Within r2SCAN molecular dynamics, the recoil ejection of O from the surface of Si$_{0.5}$Ge$_{0.5}$(100) (2×1), H-capped on every dimer atom, with 3.3 nm⁻² of extra O added (T = 0 K, cell area A = 1.22 nm², E$_{recoil}$ = 12.35 eV, outward and ⊥ surface, O bound to 2 substrate Si atoms, height −1.36 Å relative to the topmost atom, single trajectory) is found to have a surface-normal KE of O (t = 4.53 fs) of 10.54 eV, a surface-normal KE of O (t = 9.65 fs) of 7.45 eV, a surface-normal KE of O (t = 14.75 fs) of 5.12 eV, a surface-normal KE of O (t = 22.11 fs) of 3.31 eV, a surface-normal KE of O (t = 30.63 fs) of 2.10 eV and a surface-normal KE of O (t = 42.92 fs) of 1.01 eV.